Crystal & System & Theory & max. bond angle C-W-S [degrees] \\
\hline
gaseous W(CO)4(SMe2) & name: tetracarbonyl(dimethyl sulfide)tungsten & ωB97X-D3(BJ) & 166 \\